{"compound": "reaction SOF3(g) + e⁻ → SF3⁺(g) + O(g) + 2e⁻", "method": "CCSD(T)//ωB97X-D3(BJ)", "remark": "not checked against measurements", "thermochemical threshold energy at 0 K [eV]": 12.21}
{"compound": "diamond-cubic germanium", "system": "substitutional N, at the measured lattice, charge +1, Td symmetry", "method": "RPBE", "mean distance from N to 4 Ge neighbours (for the defect's N, 64-site cell, one k-point) [Å]": 2.137}
{"compound": "one molecule of N2 on a freestanding graphene monolayer missing two fused six-membered rings (10 atoms), with one hydrogen atom on each of the 8 pore-edge atoms", "system": "in its physisorption well", "method": "r2SCAN+rVV10", "N-N bond length in the molecule [Å]": 1.099, "largest displacement of an atom of the sheet [Å]": 0.11, "net spin moment [μB]": 0.00}
{"compound": "amorphous SiO2 with 4.1 OH per nm²", "system": "band of the O-H stretch of weakly hydrogen-bonded OH bonded to Si (one mode per cell) at the reacting site after the step O-H* + Si(nPr)Cl3 → O-Si(nPr)Cl2* + HCl, 1.5 nm² cell", "method": "DFT-PBEsol", "remark": "such values missed their lab check in r2SCAN+rVV10; one small patch, and a learned potential made the glass; the product may have lower forms", "harmonic wavenumber [cm-1]": 3435}
{"compound": "Al(acac)3 in the solid state", "system": "molecular crystal, space group P21/c, 4 formula units per primitive cell", "method": "r2SCAN-D4//rev-vdW-DF2", "remark": "the same calculation in rev-vdW-DF2 missed its lab check on differences between like compounds", "static sublimation energy (no vibrations) [kJ/mol]": 131.7, "sublimation enthalpy at 298 K [kJ/mol]": 126.6, "D4 dispersion part of the static sublimation energy [kJ/mol]": 79.8}
{"compound": "amorphous 2:2:1 indium-gallium-zinc oxide", "system": "O atom (bonded to 1 In, 1 Ga and 1 Zn at 1.83 to 2.13 Å) (the higher in coupling of 2 such), defect-free, quenched sample 1", "method": "HSE06 on r2SCAN geometries", "remark": "such values missed their lab check; a learned potential made the glass", "quadrupole coupling C_Q of ¹⁷O [MHz]": 5.56}
{"compound": "reaction of the silicon oxynitride model cluster Si(NHSiH3)2(OH)-OSiH3 with HF and H3O⁺ in water to break the Si–O bond", "system": "3 further explicit waters, etchant at 1 mol/L, its parts already together, associative path", "method": "ωB97M-V/SMD//B3LYP-D4", "remark": "this method missed its lab check; the change with temperature is unreliable", "Gibbs energy barrier at 80 °C (largest rise from the reactants or any minimum reached first) [kJ/mol]": 40.9, "log10 of the Eyring rate per bond in s⁻¹ (80 °C, 1 mol/L of preassociated etchant)": 6.8}
{"compound": "planar-constrained hexagonal h-Al0.75Sc0.25N doped with Zr on 12.5% of cation sites and charge-balanced by 4.17% cation vacancies", "system": "stress-free, one quasi-random Al28Sc12Zr6N48 cell", "method": "r2SCAN+rVV10", "mean Bader charge of Al [e]": 2.51, "mean Bader charge of Zr [e]": 2.31, "mean Bader charge of Sc [e]": 1.89, "mean Bader charge of N [e]": -2.22}
{"compound": "AlN(0001), with NH2 on three in four of the top Al atoms and NH3 on the rest", "system": "reaction Ru(PhEt)(Et-chd) → Ru(PhEt)* + Et-chd (Ru(PhEt)(Et-chd) = (1-ethyl-1,4-cyclohexadiene)(ethylbenzene)ruthenium), 1.00 nm² cell, gas at 10 Pa", "method": "transition-state theory on HSE06-D3(BJ)//r2SCAN+rVV10", "remark": "r2SCAN+rVV10 missed its lab check on sticking probabilities; a lower path may exist; an upper limit; from a constrained structure, not a true saddle; the polar slab has an unscreened field; with estimated vibrations", "log10 of the reaction probability per collision (250 °C)": -20.1}
{"compound": "gaseous MoCl4(OH)", "system": "name: tetrachloro(hydroxo)molybdenum", "method": "binary-encounter-Bethe (BEB) theory on Hartree-Fock orbitals with an ωB97M-V threshold", "remark": "not checked against measurements; its ionization threshold is unsure; Hartree-Fock's electronic state may differ from DFT's", "electron-impact ionization rate coefficient (Maxwellian electrons, kT = 2 eV) [m³/s]": 3.1e-16, "electron-impact ionization rate coefficient (Maxwellian electrons, kT = 3 eV) [m³/s]": 2.8e-15, "electron-impact ionization rate coefficient (Maxwellian electrons, kT = 5 eV) [m³/s]": 2e-14, "electron-impact ionization rate coefficient (Maxwellian electrons, kT = 10 eV) [m³/s]": 1.1e-13}
{"compound": "hydroxylated monoclinic ZrO2(-111), with 4.5 bridging OH per nm²", "system": "reaction O-H* + MoCp2H2 → O-MoH2(C5H5)* + CpH (MoCp2H2 = bis(cyclopentadienyl)dihydridomolybdenum), 1.33 nm² cell, gas at 10 Pa", "method": "transition-state theory on HSE06-D3(BJ)//r2SCAN+rVV10", "remark": "r2SCAN+rVV10 missed its lab check on sticking probabilities", "log10 of the reverse rate constant in s⁻¹ (250 °C)": 6.4, "log10 of the reaction probability per collision (250 °C)": -8.1}
{"compound": "the aqueous cleavage of the Zr-O bond of Zr(OH)3-OZr(OH)3 (a cluster model of ZrO2) by water", "system": "3 further explicit waters, in pure water, hydrolysis", "method": "PBE0-D3(BJ)/SMD//B3LYP-D4", "remark": "this method missed its lab check; includes the metal's uptake of water; the metal may hold too few waters; forms with a further bridge, which can be much lower, were left out", "Gibbs energy of the reactant complex relative to the separated reactants (25 °C) [kJ/mol]": -44.3, "Gibbs energy of the transition state relative to the separated reactants (Zr-O breaks, 25 °C) [kJ/mol]": -0.5, "Gibbs energy of the product complex relative to the separated reactants (25 °C) [kJ/mol]": -5.8}
{"compound": "the gas-phase reaction InCl2(NHtBu) → InCl2 + NHtBu", "method": "ωB97M(2)//PBE0-D3(BJ)", "remark": "not checked against measurements", "bond dissociation enthalpy at 298 K [kJ/mol]": 275.2}
{"compound": "hydroxylated β-Ga2O3(010), with 5.8 terminal OH and 5.8 bridging OH per nm²", "system": "reaction (O)2GaEt* + H2O → (O)2Ga(OH)* + C2H6 (co-reactant's ligand exchange; following O-H* + GaEt3 → O-GaEt2* + C2H6 and then O-H* + O-GaEt2* → (O)2GaEt* + C2H6; the grafted Ga is bonded to two O and two OH of the surface), 1.37 nm² cell", "method": "transition-state theory on ωB97M-V//r2SCAN+rVV10", "remark": "r2SCAN+rVV10 missed its lab check on barriers; a higher saddle may lie on the way; the barrier may be largely the molecule's release from another site", "log10 of the rate of crossing the barrier in s⁻¹ (from the gas at 1 Torr, per free site, 200 °C)": -2.3, "log10 of the rate of crossing the barrier in s⁻¹ (from the gas at 1 Torr, per free site, 300 °C)": -1.7, "log10 of the rate of crossing the barrier in s⁻¹ (from the gas at 1 Torr, per free site, 400 °C)": -1.2, "log10 of the rate constant of crossing the barrier in s⁻¹ (from the adsorbed state, 100 °C)": -6.0, "log10 of the rate constant of crossing the barrier in s⁻¹ (from the adsorbed state, 200 °C)": -2.1, "log10 of the rate constant of crossing the barrier in s⁻¹ (from the adsorbed state, 300 °C)": 0.5}
{"compound": "gas-phase dissociation SiH3(OAc)⁺ (in loosely held pieces) → SiH2(OAc)⁺ + H", "method": "ωB97M-V//ωB97X-D3(BJ)", "remark": "not checked against measurements", "dissociation energy at 0 K [eV]": 0.01}
{"compound": "the gas-phase dissociative electron attachment e⁻ + TaO(NH2)2 → Ta(NH2)2⁻ + O", "method": "ωB97M-V//ωB97X-D3(BJ)", "remark": "not checked against measurements", "thermochemical threshold energy at 0 K [eV]": 7.87}
{"compound": "6-atom W nanocluster on the clean (10-10) face of wurtzite-type ZnO", "system": "lowest form found, unreacted with the surface", "method": "r2SCAN+rVV10", "remark": "this method missed its lab check; a larger cell may hold a lower, longer shape; rests on an intact structure that is metastable against reacting with the surface", "binding energy per atom against isolated adatoms (positive if bound) [eV]": 2.88, "energy to detach one atom as an isolated adatom [eV]": 3.85, "energy per atom relative to the bulk metal [eV]": 2.74, "binding energy per atom against free atoms (positive if bound) [eV]": 5.61, "energy to split into adsorbed clusters of 4 and 2 atoms [eV]": 4.20, "energy to split into adsorbed clusters of 3 and 3 atoms [eV]": 4.61}
{"compound": "C–H activation step C5H6(a) → C5H5(a) + H(a) on rhodium (111)", "method": "RPBE//rev-vdW-DF2", "remark": "not checked against measurements", "reaction energy (each species adsorbed separately) [eV]": -0.53}
{"compound": "monoclinic ZrO2 of space group P21/c with a cation-site Si fraction of 6.25%, dopants filling adjacent cation planes in sequence normal to the polar phase's b axis", "system": "stress-free, Zr30Si2O64 cell", "method": "r2SCAN+rVV10", "remark": "not checked against measurements; the monoclinic phase is strongly distorted", "calculated band gap (counting any defect levels) [eV]": 4.35}
{"compound": "isolated neutral Mg–Sn atom pair", "system": "lowest electronic state found, spin-unrestricted", "method": "scalar-relativistic r2SCAN", "expectation value of S² (0.2 Å apart)": 2.01, "expectation value of S² (0.25 Å apart)": 2.01, "expectation value of S² (0.3 Å apart)": 2.00, "expectation value of S² (0.35 Å apart)": 0.00, "expectation value of S² (0.4 Å apart)": 0.00, "expectation value of S² (0.45 Å apart)": 0.00}
{"compound": "elementary step CH3Cl* → CH3* + Cl* over the silicon-terminated (021) facet of C49-phase TiSi2 (axis convention a < c < b)", "method": "r2SCAN+rVV10//rev-vdW-DF2", "remark": "the same calculation in rev-vdW-DF2 missed its lab check", "activation barrier from the adsorbed reactant [eV]": 0.33, "energy of the transition state relative to the gas-phase reactant [eV]": 0.04}
{"compound": "N on O's site in amorphous InGaZnO4 (cooled at 3 K/ps)", "system": "at an O site originally bonded to Ga at 1.89 Å, Ga at 1.89 Å, Ga at 1.92 Å", "method": "HISS", "remark": "a learned potential made the glass; not checked against measurements, and a related check on crystals missed; one site in one model; includes a lasting rearrangement of the glass", "transition level below conduction band (+1/-1) [eV]": 1.07, "transition level above valence band (+1/-1) [eV]": 2.38}
{"compound": "wz-GaN with a cation-site Sc concentration of 8.33%", "system": "(0001) film at 0% biaxial strain, one quasi-random Ga44Sc4N48 cell", "method": "DFT-r2SCAN", "remark": "not checked against measurements", "static permittivity perpendicular to c (at fixed strain)": 9.90, "static permittivity along c (at fixed strain)": 11.19}
{"compound": "aqueous oxidation of the Si-H bond of Si(SiH3)(NH2)(OH)-H (a cluster model of silicon with nitrogen) by H2O2", "system": "3 further explicit waters, etchant at 1 mol/L, multistep oxidation", "method": "LC-ωPBE-D3(BJ)/SMD//B3LYP-D4", "remark": "this method missed its lab check", "Gibbs energy of the product complex relative to the separated reactants (25 °C) [kJ/mol]": -427.8}
{"compound": "1L CuInP2S6 (CuInP2S6 structure type)", "system": "in a form with no polar shift, on its own relaxed lattice", "method": "DFT (LDA)", "remark": "not checked against measurements", "energy relative to the polar form [meV per 10-atom cell]": 206.59}
{"compound": "aqueous cleavage of the Si-O bond of Si(OSi(OH)3)2F-OSi(OH)3 (a cluster model of SiO2) by acid hydrolysis with H3O⁺", "system": "3 further explicit waters, etchant at 1 mol/L, associative path", "method": "ωB97M-V/SMD//B3LYP-D4", "remark": "this method missed its lab check; the change with temperature is unreliable; probably too high, as the hydronium must stay beside the bond", "Gibbs energy barrier at 80 °C (largest rise from the reactants or any minimum reached first) [kJ/mol]": 105.7, "log10 of the Eyring rate per bond in s⁻¹ (80 °C, 1 mol/L of etchant)": -2.8, "Gibbs energy barrier at 160 °C (largest rise from the reactants or any minimum reached first) [kJ/mol]": 123.3, "log10 of the Eyring rate per bond in s⁻¹ (160 °C, 1 mol/L of etchant)": -1.9}
{"compound": "bare tungsten(110)", "system": "bis(ethylbenzene)molybdenum adsorbed on a full inhibitor layer of butanal (bound by butanal → C4H7O* + ½ H2; 4.0 per nm²), less one molecule per cell,, 1.48 nm² cell", "method": "r2SCAN+rVV10", "shortest distance from the molecule's H to an inhibitor's H [Å]": 2.03, "height of the precursor's Mo above the undisturbed layer's top heavy atom [Å]": 1.3, "net Bader charge of the adsorbed molecule [e]": 0.32}
{"compound": "Si(110) with adsorbed H covering the rest of the surface", "system": "band of the Si-H stretch of SiH bonded to three Si (one mode per cell) at the reacting site after the step SiH2CH3* → SiH* + CH4(g) (at two bonded surface atoms (Si-SiH2CH3 and Si-H)), 1.3 nm² cell", "method": "rev-vdW-DF2", "remark": "the product may have lower forms", "mean length of the stretching bonds [Å]": 1.505}
{"compound": "amorphous In-Ga-Zn oxide (In:Ga:Zn = 1:1:4)", "system": "Zn atom (with a share of the trapped electrons; neighbours O at 1.99, 1.99 and 2.01 Å; nearest metal Zn at 2.64 Å; 1.71 Å from the defect) at an O vacancy (charge 0; the missing O was bonded to 4 Zn; nearest metals Zn at 1.7 Å, Zn at 1.8 Å, Zn at 2.0 Å, Zn at 2.1 Å and Zn at 2.8 Å)", "method": "DFT-r2SCAN", "remark": "not checked against measurements; a learned potential made the glass; with the core hole its sign may differ", "initial-state Zn 1s binding-energy shift (relative to its element's mean in the defect-free film) [eV]": 0.81, "initial-state Zn 1s binding-energy shift (relative to the same atom without the defect) [eV]": 1.01}
{"compound": "dissociation of adsorbed MoO(NH2)(OH) into adsorbed MoO(NH)(OH) and H on Mo/N-terminated β-Mo2N(001)", "method": "RPBE//rev-vdW-DF2", "remark": "the program warned about an electronic state", "activation barrier from the adsorbed reactant [eV]": 1.40}
{"compound": "niobium atom replacing molybdenum next to a missing selenium atom in a free-standing 2H-MoSe2 monolayer", "method": "r2SCAN+rVV10", "remark": "a lower bound, as the guest's own compounds aren't counted; not checked against measurements", "formation energy when neutral (Mo-rich, with Nb from bcc Nb) [eV]": 1.22, "formation energy when neutral (Se-rich, with Nb from bcc Nb) [eV]": 0.20}
{"compound": "bare Ru(0001)", "system": "reaction Hf(NMe2)4 → C8H23HfN4* + H* (by C-H scission; Hf(NMe2)4 = tetrakis(dimethylamido)hafnium) at a full inhibitor layer of (dimethylamino)trimethylsilane (bound by SiMe3(NMe2) → SiC5H14N* + ½ H2; 1.9 per nm²), 1.57 nm² cell, gas at 10 Pa", "method": "transition-state theory on optB88-vdW//r2SCAN+rVV10", "remark": "not checked against measurements; assumes that the H is carried off; the inhibitors move aside, over an unknown barrier; with estimated vibrations", "log10 of the net rate per site in s⁻¹, ignoring competing reactions (150 °C)": -8.9, "log10 of the net rate per site in s⁻¹, ignoring competing reactions (250 °C)": -8.5, "log10 of the net rate per site in s⁻¹, ignoring competing reactions (350 °C)": -8.2}